Calculated properties

When the gas-phase dissociative ionization e⁻ + Si(OMe)3(OtBu) → Si(OMe)3 + OtBu⁺ (rearranged) + 2 e⁻ is calculated with PBE0-D3(BJ)//ωB97X-D3(BJ) (remark: not checked against measurements), the thermodynamic energy threshold E_thr at 0 K is 11.04 eV. We ran a collision-limit estimate on ωB97M-V//PBE0-D3(BJ) with Lindemann falloff on the gas-phase reaction Ir(acac)(CO)2 → Ir(CO)2 + acac (acac: acetylacetonate) (remark: not checked against measurements; spin-orbit coupling is treated only roughly) and found that its log k upper limit (base 10, k in s⁻¹) at 300 °C and 100 Pa N₂ is -17.4. We ran DFT (PBEsol) on the band of the Si-H stretch of SiH3 bonded to O (the lower in wavenumber of 2 such; one mode per cell) at the reacting site before the step O-SiH3* + H2O → O-SiH2(OH)* + H2 (earlier: SiH3(NiPr2) binds at O-H and loses NiPr2 as HNiPr2) on α-cristobalite SiO₂(101) surface with 4.9 single silanol groups per nm² (simulation cell of 1.6 nm²) (remark: such values missed their lab check in r2SCAN+rVV10) and found that its ω_harm is 2093 1/cm. We ran r²SCAN+rVV10 on the band of the Si-H stretch of SiH bonded to three C (12 modes per cell) on 4H-SiC(0001) with one Si–H bond at every outermost Si atom (simulation cell of 1.0 nm²) (remark: not checked against measurements) and found that its out-of-plane IR intensity per cell is 210 km/mol.